HSE06 gives Li₂AgGa₃O₆ (#12) a cell volume per atom of 11 Å3/atom. r2SCAN gives LaBiO₃ (#148) (at 2 GPa) a cell volume per atom of 17 Å3/atom.